Formula, Symmetry, System, Functional, Remark, Result
LaMgZn2, #38, -, rev-vdW-DF2, doubtful: it includes the strain energy of another functional's geometry, formation energy -0.2 eV per atom
Zn2Ge2P3As, C2, -, PET-OMAD-S (machine-learned potential), without LO-TO splitting, highest zone-center phonon frequency 375 cm⁻¹
CdZn2S3, #156, +1.6% isotropic strain within the (11-20) plane, PBE0@PBE, -, calculated band gap 3.1 eV
ScNiC2, P4/nmm, -, DFT-PBEsol, -, resistivity from phonons at 300 K (in the basal plane) 29.57 μΩ cm; resistivity from phonons at 300 K (along c) 27.89 μΩ cm; electron-phonon coupling constant λ 0.490; electrons' mean free path at 300 K 5.154 nm